Simulation summary

Fe on BAs(001) by r2SCAN with HSE06 band edges (remark: this method failed a lab check: a barrier's change between two contacts on one III–V crystal; this method failed a lab check: a barrier's change between two nitrides or other such compounds on Si or Ge) => Schottky barrier to the conduction band 1.13 eV, Schottky barrier to the valence band 0.635 eV
MgSc2S4(110)/MgS(100) by r2SCAN+rVV10 => work of separation per unit area 0.483 J m-2, shortest interfacial contact distance 2.55 Å, interface dipole Δ 0.261 eV
bilayer with CH on top of GeSe by HSE06 with r2SCAN's spin-orbit shift => calculated bandgap of GeSe 1.82 eV, calculated bandgap of CH 4.32 eV
BaSe(100)/Ca3PN(100) heterojunction by r2SCAN+rVV10 with HSE06 band edges => VBO (BaSe relative to Ca3PN) -2.31 eV, CBO (BaSe relative to Ca3PN) -1.26 eV
Fd-3m LuIr2(111) on P42/mnm MgF2(101) by r2SCAN+rVV10 with HSE06 band edges (remark: this method failed a lab check: a barrier's change between two metals on one substrate) => Schottky barrier to the conduction band 3.14 eV, Schottky barrier to the valence band 6.49 eV
titanium chromium carbide TiCrC2 in P6_3/mmc, #194, (10-10) facet by DFT-r2SCAN => E_vac − EF 4.2 eV
ZnSnSb2(110)/InAs(110) heterojunction by r2SCAN+rVV10 with HSE06 band edges => VBO (ZnSnSb2 relative to InAs) 0.586 eV, CBO (ZnSnSb2 relative to InAs) 0.657 eV
cubic CdSe(110)/InAs(110) heterojunction by r2SCAN+rVV10 with HSE06 band edges => VBO (CdSe relative to InAs) -0.807 eV, CBO (CdSe relative to InAs) 0.293 eV
TbMg(100)/BeS(110) Schottky contact by r2SCAN+rVV10 with HSE06 band edges (remark: this method failed a lab check: a barrier's change between two metals on one substrate; 4f levels left out) => Schottky barrier to the conduction band 0.927 eV, Schottky barrier to the valence band 3.15 eV
AlAs/GaAs0.9375P0.0625 heterojunction (substrate: GaAs(001)) by HSE06 + spin-orbit coupling => CBO (GaAs0.9375P0.0625 relative to AlAs) -0.0483 eV, VBO (AlAs relative to GaAs0.9375P0.0625) -0.569 eV, calculated bandgap of AlAs 1.97 eV, calculated bandgap of GaAs0.9375P0.0625 1.35 eV
Cs2Au3Bi4 in Fmmm by DFT-r2SCAN => shear modulus 5 GPa, E-modulus 13 GPa
Cs2TeCl6(100)/HfO2(010) (Pbca) by r2SCAN+rVV10 => work of separation per unit area 0.366 J m-2, shortest interfacial contact distance 2.77 Å, interface dipole Δ -3.07 eV